Formula, System, Theory, Remark, Isotropic ¹⁴N hyperfine coupling a [MHz], Axial ¹⁴N hyperfine coupling b (A∥ = a + 2b) [MHz]
2H-aluminum nitride, "calcium–oxygen complex (Ca_Al–O_N), charge +1, spin 1/2, about C1 symmetry, nucleus: N with 3 Al at 1.90 to 1.94 Å and 1 Ca at 2.22 Å, with the most spin", r2SCAN on HSE06 geometries, in a test radical the isotropic part was over 25% off the all-electron value, 42.4, 33.6